Calculated properties

| Compound | Space group | Functional | Minimum direct gap minus fundamental gap from HSE06 with spin-orbit coupling [eV] | HSE06 band gap reduction due to spin-orbit coupling [eV] |
|---|---|---|---|---|
| orthorhombic BiB3O6 | - | HSE06 with spin-orbit coupling | 0.05 | 1.08 |
| tetragonal Cu2MgGeSe4 | I-42m | HSE06 with spin-orbit coupling | 0.00 | 0.08 |